DFT results

AgMg2InS4 (space group I-42m), Ag vacancy by DD-RSH-CAM (remark: further charges may be stable) => trap level E_t − E_v (+1/−1) 0.97 eV, trap depth E_c − E_t (+1/−1) 2.64 eV
monoclinic ZrO2 (space group P21/c), Ca on Zr's site next to Ta on Zr's site by HSE06 hybrid DFT (remark: the host may rearrange around Ca_Zr–Ta_Zr(+1)) => trap level E_t − E_v (+1/−1) 1.09 eV, trap depth E_c − E_t (+1/−1) 4.11 eV
CuAlTe₂ (space group I-42d, No. 122), substitutional Mg impurity at the Al site by r2SCAN+rVV10 with HSE06 band edges => trap level E_t − E_v (0/−1) 0.06 eV, trap depth E_c − E_t (0/−1) 2.21 eV
RbSbS₂ (space group P-1, No. 2), substitutional F impurity at the S site, Wyckoff position 2i (0.33, 0.98, 0.37) by HSE06 hybrid DFT => trap level E_t − E_v (+1/−1) 1.71 eV, trap depth E_c − E_t (+1/−1) 0.99 eV